With r2SCAN+rVV10, we obtain for AuLiBr4 (space group P2_1/c) a theoretical monolayer bandgap Eg of 1.46 eV, a theoretical monolayer direct band gap of 1.49 eV and a theoretical monolayer bandgap with SOC of 1.41 eV.

With r2SCAN+rVV10, we obtain for GaCoBa (space group P2_1/m) a theoretical monolayer bandgap Eg of 0.00 eV.

With HSE06, we obtain for YBr2F (space group P63/mmc) a theoretical monolayer bandgap Eg of 5.18 eV.

Calculations on PuI3 (space group Cmcm) with HSE06 yield a theoretical monolayer bandgap Eg of 2.20 eV.

With r2SCAN+rVV10, we obtain for SnGeO3 (space group R-3) a theoretical monolayer bandgap Eg of 4.18 eV, a theoretical monolayer direct band gap of 4.38 eV and a theoretical monolayer bandgap with SOC of 4.17 eV.

Calculations on CoO2 (space group C2/m) with HSE06 yield a theoretical monolayer bandgap Eg of 2.50 eV.

With HSE06, we obtain for Zn2P2S6 (space group P-1) a theoretical monolayer bandgap Eg of 4.16 eV.

Calculations on TiTeS (space group R-3m) with r2SCAN+rVV10 yield a theoretical monolayer bandgap Eg of 0.00 eV.

Calculations on NiCo3O8 (space group R-3m) with HSE06 yield a theoretical monolayer bandgap Eg of 2.46 eV.

With r2SCAN+rVV10, we obtain for Pb2SrO2Br2 (space group C2/m) a theoretical monolayer bandgap Eg of 3.42 eV and a theoretical monolayer bandgap with SOC of 3.22 eV.

Calculations on VCl3 (space group P-1) with HSE06 yield a theoretical monolayer bandgap Eg of 2.90 eV.

With HSE06, we obtain for Nb3SeBr4Cl3 (space group P3m1) a theoretical monolayer bandgap Eg of 1.74 eV.

Calculations on P2S3 (space group P2_1/c) with HSE06 yield a theoretical monolayer bandgap Eg of 3.45 eV.

With HSE06, we obtain for C10H10LiNO3 (space group C2) a theoretical monolayer bandgap Eg of 3.07 eV.

Calculations on La[B(OH)4](SO4)·H2O (space group P-1) with HSE06 yield a theoretical monolayer bandgap Eg of 6.82 eV.

Calculations on GaIn2F5 (space group C2/c) with HSE06 yield a theoretical monolayer bandgap Eg of 3.83 eV.